Simulation summary

defect complex of an oxygen vacancy and an added fluorine atom near the a-HfO2/a-SiO2 heterointerface, 2.7 Å into the a-HfO2 from interface 1 / r²SCAN (remark: one site in one model; a metastable level in HSE06; the glass itself may hold the carrier; includes a wider rearrangement of the stack; the same calculation in HSE06 missed its lab check) / thermodynamic transition level ε(0/-1) relative to the valence band maximum of amorphous HfO2: 3.93 eV
complex of one oxygen vacancy and 2 fluorine atoms near the a-HfO2/a-Al2O3 interface, 0.1 Å into the a-Al2O3 from interface 1 / HISS (remark: one site in one model; a metastable level in HSE06; includes a wider rearrangement of the stack; involves a charge at which the stack's own anions bond to each other; its depth differs with its charge; the same calculation in HSE06 missed its lab check) / thermodynamic transition level ε(+2/+1) relative to the valence band maximum of amorphous HfO2: 2.09 eV